Computed values

[RPBE//rev-vdW-DF2] decomposition of adsorbed CH3C(C)CHC(C)CH3 to adsorbed CH3C(C)CH and adsorbed CH3CC on Ru(0001) with 9.8 preadsorbed O atoms per nm², 1.02 nm² cell (remark: the barrier may be too high, as the path starts above the reactants' lowest state): activation barrier from the adsorbed reactant = 2.98 eV, reverse activation barrier from the separately adsorbed products = 1.51 eV, energy of the transition state less that on the clean surface, both relative to the gas = 2.88 eV